First-principles data

crystal & space group & theory & remark & formation energy from the elements [eV per atom] & lab value \\
\hline
MnCo2Pd & P4mm & GGA-PBE & - & 0.01 & - \\
SnTiF$_{8}$ & Cmmm, #65 & MS2 & doubtful: it includes the strain energy of another functional's geometry & -2.77 & - \\
Al$_{6}$Ga$_{4}$In$_{2}$As$_{3}$P$_{9}$ & P1, #1 & r²SCAN & doubtful: it includes the strain energy of another functional's geometry & -0.57 & - \\
Co$_{2}$MoTa$_{3}$ & Fmm2, #42 & vdW-DF-cx & doubtful: it includes the strain energy of another functional's geometry & -0.21 & - \\
Bi$_{4}$AsTe$_{4}$Cl & C2/m, #12 & PET-OMat-S+D3(BJ) (machine-learned potential) & - & -0.26 & - \\
WHfTe$_{8}$ & P422, #89 & GGA-PBE & - & -0.24 & - \\
ZrHfSr$_{2}$O$_{6}$ & R3m, #160 & GGA-PBEsol & - & -3.40 & - \\
Si$_{3}$Ge & Imm2, #44 & BLYP & doubtful: it includes the strain energy of another functional's geometry & 0.04 & - \\
AlGaNAs & P3m1, #156 & GGA-PBE & - & -0.23 & - \\
MnS$_{2}$ & P$\bar{1}$, #2 & PBE+D3(BJ) & - & -0.69 & MnS2 (hauerite, Pa-3): formation enthalpy = -223.8 kJ/mol, or -0.7732 eV/atom (298 K) \\
Au$_{4}$SrBaO$_{8}$ & I$\bar{4}$, #82 & PBE+D3 & - & -1.16 & - \\
B2 NiAl & Pm-3m & GGA-PBEsol & doubtful: it includes the strain energy of another functional's geometry & -0.68 & formation enthalpy = -118.4 kJ/mol \\
TiBrCl3 & P1 & PBE+D3(BJ) & - & -1.59 & - \\
In4AlGaAs4Sb2 & C2 & PET-MAD-S 1.6+D3(BJ) (machine-learned potential) & - & -0.31 & - \\
Cd2SnO4 & Fd-3m & GGA-PBEsol & - & -1.29 & - \\
CuAl & P$\bar{6}$m2, #187 & GGA-PBEsol & doubtful: it includes the strain energy of another functional's geometry & -0.13 & CuAl (C2/m): formation enthalpy = -9.8 kcal/mol, or -0.212 eV/atom (298 K) \\